First-principles data

- Si–H bond scission by NH3(aq) in the Si(SiH3)3–H cluster model of Si, with 3 extra water molecules treated explicitly, 1 mol L⁻¹ etchant, direct pathway involving no adduct: B3LYP-D4/C-PCM (remark: this method missed its lab check) Gibbs energy rise at 25 °C (between the two points that set ωB97M-V's barrier) 169.6 kJ/mol
- cubic gallium arsenide [#216], yttrium on a gallium site at a coherent twin boundary (CTB) on (111), twinned by rotation, not reflection, net charge 0: r2SCAN (VASP) (remark: not checked against measurements) segregation energy (on the site nearest the fault plane, negative if bound) -0.078 eV, segregation energy (on the lowest site near the fault, negative if bound) -0.123 eV, change in the fault energy per 1% of sites (of the Ga sites, estimated for a dilute random solution) -1.8 mJ/m²
- elementary step AlH(CH3)2I* + ScI2* → Al(CH3)2I* + ScHI2* on Al/Sc-terminated Al3Sc(111): r2SCAN+rVV10//rev-vdW-DF2 (remark: the same calculation in rev-vdW-DF2 missed its lab check; the barrier may be too low, as DFT didn't follow the whole path; a lower minimum lies just before the saddle; the top lies below the separated reactants or products) activation barrier from the separately adsorbed reactants -0.17 eV
- the gas-phase reaction AlH2(CH3O) → AlH2 + CH3O: r2SCAN+rVV10//PBE0-D3(BJ) (remark: not checked against measurements) reaction enthalpy at 298 K 455.5 kJ/mol
- bare Si(100), with buckled dimers (p(2×2)), B atom (in B2H6; bonded to 3 H, and to Si of the surface) of reacted B2H6 (rearranged), coverage 0.85 per nm²: PBEsol ΔSCF on r2SCAN+rVV10 geometries (remark: not checked against measurements; other products may be lower) core-level B 1s binding-energy shift (relative to B bonded to 4 H and B in gaseous B2H6) -3.39 eV
- the gas-phase reaction PH2(OH) → PH + H2O: ωB97M-V//PBE0-D3(BJ) (remark: not checked against measurements) reaction enthalpy at 298 K 210.8 kJ/mol, Gibbs energy of reaction at 298 K and 1 bar 171 kJ/mol, Gibbs energy of reaction at 500 K and 1 bar 143 kJ/mol, Gibbs energy of reaction at 700 K and 1 bar 116 kJ/mol
- amorphous HfO2 film surface with an areal OH density of 6.7/nm², reaction Hf(NMe2)4 → HfC8H24N4(H)* (in which the surface's O-H bond parts, with what it took from the surface in brackets; Hf(NMe2)4 = tetrakis(dimethylamido)hafnium) at a full inhibitor layer of acetylacetone (enol) (bound by Hacac + OH* → C5H7O2* + H2O; 3.3 per nm²), less one molecule per cell,, supercell area 1.19 nm², p_gas = 10 Pa: transition-state theory on HSE06-D3(BJ)//r2SCAN+rVV10 (remark: not checked against measurements; from a constrained structure, not a true saddle; one patch of a glass that a learned potential made; the top may be a constrained point on the way into the layer; with estimated vibrations) Arrhenius activation energy of the reaction from the adsorbed state (250 °C) 0.44 eV, log10 of the rate constant of the reaction from the adsorbed state in s⁻¹ (250 °C) 4.5, log10 of the reverse rate constant in s⁻¹ (250 °C) 11.4, log10 of the forward rate per site in s⁻¹, ignoring the reverse reaction (250 °C) -3.7
- 5-layer stack of BN in Ab Ca Ab Ba Ac stacking, anion positions in capital letters, lowest atomic plane first: DFT-LDA (remark: not checked against measurements) spacing between the facing atomic planes of layers 1 and 2 (from the bottom) 3.224 Å, spacing between the facing atomic planes of layers 2 and 3 (from the bottom) 3.230 Å, spacing between the facing atomic planes of layers 3 and 4 (from the bottom) 3.254 Å, spacing between the facing atomic planes of layers 4 and 5 (from the bottom) 3.223 Å
- gaseous SiCl3(NEt2): PBE0-D3(BJ) shortest Si-Cl distance (centre to ligand) 2.034 Å, longest Si-Cl distance (centre to ligand) 2.049 Å, Si-N distance (centre to ligand) 1.681 Å, intrinsic atomic orbital charge on the central Si 1.22 e, Bader charge on the central Si 3.01 e
- gas-phase reaction Zr(NMe2)3(NiPr2) → ZrH(NMe2)3 + iPrN=CMe2: ωB97M-V//PBE0-D3(BJ) (remark: not checked against measurements; the saddle lies below the separated products) activation enthalpy at 298 K (one step) 148.2 kJ/mol, Gibbs energy of activation at 298 K and 1 bar (one step) 153 kJ/mol, Gibbs energy of activation at 500 K and 1 bar (one step) 155 kJ/mol, Gibbs energy of activation at 700 K and 1 bar (one step) 156 kJ/mol
- amorphous gallium-zinc oxide (5:1 Ga:Zn), Ga atom (neighbours O at 1.83, 1.84, 1.85 and 1.91 Å; H at 1.94 Å; nearest metal Zn at 2.90 Å; 1.94 Å from the defect) at interstitial H (charge 0; as H on metal; nearest metals Zn at 1.9 Å, Ga at 1.9 Å, Ga at 2.2 Å, Ga at 2.9 Å and Zn at 2.9 Å): r2SCAN meta-GGA (remark: a learned potential made the glass; this method's Ga and In couplings were 30 to 70% too small in two measured radicals; the isotropic part lacks core polarization; this form is never the stable one in HSE06) isotropic ⁶⁹Ga hyperfine coupling -77.3 MHz, principal ⁶⁹Ga hyperfine value (smallest in size) -60.0 MHz, principal ⁶⁹Ga hyperfine value (middle in size) -84.0 MHz, principal ⁶⁹Ga hyperfine value (largest in size) -87.8 MHz
- substitutional N at the O site in amorphous InGaZnO4, charge 0, with N bonded to Zn at 1.92 Å, Ga at 1.94 Å, Zn at 1.98 Å, Zn at 1.99 Å: r2SCAN meta-GGA (remark: a learned potential made the glass) Bader charge of that N -1.31 e
- tetragonal BaZn2Sn2 [#129], DFT-r2SCAN optimised crystal structure: HSE06 hybrid DFT ballistic conductance per area (across the (001) plane) 0.0935 ×10¹⁵ S/m², ballistic conductance per area (across the (100) plane) 0.395 ×10¹⁵ S/m², ballistic conductance per area (across the (110) plane) 0.357 ×10¹⁵ S/m², ballistic conductance per area (across the (101) plane) 0.368 ×10¹⁵ S/m², ballistic conductance per area (across the (111) plane) 0.344 ×10¹⁵ S/m²
- bare Ru(0001), reaction C3H8ClSi* + H2O → SiMe3Cl + OH* at a full inhibitor layer of chlorotrimethylsilane (bound by SiMe3Cl → SiC3H8Cl* + ½ H2; 1.9 per nm²), 1.57 nm² cell: rev-vdW-DF2//r2SCAN+rVV10 (remark: r2SCAN+rVV10 missed its lab check on layers' densities and losses; a barrierless path may exist; some of the layer's molecules broke further as it was packed; the reference surface relaxed to a lower form; the surface rearranged as it relaxed) transition-state energy (relative to the separated reactants) 0.86 eV
- polar orthorhombic (Pca21) ZrO2 with Sr on 6.25% of the cation sites and compensating vacancies on 3.12% of the O sites, with the dopants filling adjacent cation planes in turn, normal to the polar phase's c axis, stress-free, Zr30Sr2O62 cell, single domain, axis 1 the long one and 3 along the polarization as counted from fluorite: DFT-LDA (remark: not checked against measurements; functionals disagree widely) piezoelectric constant e33 -1.22 C/m²
- SiH2(OH)–Ge(SiH3)3 + H2O (aqueous Si–Ge cleavage, SiGe cluster model), associative mechanism, in pure water, 3 extra water molecules treated explicitly: ωB97M-V/C-PCM//B3LYP-D4 (remark: this method missed its lab check) Gibbs energy of the reactant complex relative to the separated reactants (25 °C) 18.0 kJ/mol, Gibbs energy of the first intermediate relative to the separated reactants (adduct, 25 °C) 48.3 kJ/mol, Gibbs energy of the second transition state relative to the separated reactants (Si-Ge breaks and H transfer, 25 °C) 61.1 kJ/mol, Gibbs energy of the second intermediate relative to the separated reactants (with the bond broken and a new group on the center, 25 °C) 47.9 kJ/mol, Gibbs energy of the third transition state relative to the separated reactants (H transfer, 25 °C) 44.9 kJ/mol, Gibbs energy of the product complex relative to the separated reactants (25 °C) -55.6 kJ/mol
- 4H-silicon carbide, Mg-C pair (Mg_Si–C_i), 4H polytype, charge -2, Cs symmetry, local vibrational mode: the 2nd highest of 3, mainly a stretch of Si-C: HSE06 at r2SCAN's lattice (remark: may lie within the host's longitudinal optical band) harmonic wavenumber 980 cm-1
- an O dangling bond (backed by one Si) with added H near the interface of SiO2 on the polar faces of 4H-SiC, 3.3 Å into the amorphous SiO2 from interface 1, the Si face, (0001), of 4H-SiC against SiO2: HSE06 hybrid DFT (remark: one site in one model; a lower structure may be missing; this method missed its lab check) binding energy (positive if bound) relative to interstitial H 4.1 Å into the amorphous SiO2 (Fermi level at the VBM of 4H-SiC) 2.77 eV, binding energy (positive if bound) relative to interstitial H 4.1 Å into the amorphous SiO2 (Fermi level at mid-gap of 4H-SiC) 3.86 eV, binding energy (positive if bound) relative to interstitial H 4.1 Å into the amorphous SiO2 (Fermi level at the CBM of 4H-SiC) 2.35 eV
- Si36F8O68 model of FSG (SiOF) containing 7 atom % F, one HCl molecule, energetically preferred site in one glass model, centered 3.23 Å from the nearest atom of the unperturbed network, closest approach H–F at 2.10 Å: PBE0-D3(BJ) on r2SCAN+rVV10 geometries (remark: not checked against measurements; the glass is a bond-switching model) solution energy (from the free gas, negative if bound) -0.43 eV
- HfO2 on (001)-oriented Ge, O atom (bonded to 3 Hf at 1.98 to 2.15 Å; 6.2 Å into the amorphous HfO2 from the interface) in a stack: HSE06 hybrid DFT (remark: one small model of the interface) intrinsic-atomic-orbital (IAO) charge of O (ground state) -0.74 e
- SiI2CH2CHCH2* dissociation to SiICH2CHCH2* and I* on NiSi(010) with mixed Ni/Si termination (indexed with b < a < c): RPBE//rev-vdW-DF2 activation barrier from the adsorbed reactant 0.32 eV
- rhombohedral BTO [#160], Ba-site Sr (Sr_Ba), using elemental reference phases for the atomic chemical potentials: HSE06 hybrid DFT (remark: not checked against measurements) formation energy with Fermi level in mid gap -0.11 eV, most stable charge with Fermi level in mid gap 0.00 e, formation energy with Fermi level at valence band top (charge 0) -0.11 eV
- tetragonal (P42/nmc) ZrO2 with Yb on 12.5% of the cation sites and compensating vacancies on 3.12% of the O sites, stress-free, one quasi-random Zr28Yb4O62 cell: r2SCAN+rVV10 (remark: not checked against measurements) Hill bulk modulus 190 GPa, Hill shear modulus 76 GPa
- gas-phase reaction BH2N(C(CH3)(NCH3))(CH3) → BHN(C(CH3)(NCH3))(CH3) + H: ωB97M-V//PBE0-D3(BJ) (remark: not checked against measurements) reaction enthalpy at 298 K 356.7 kJ/mol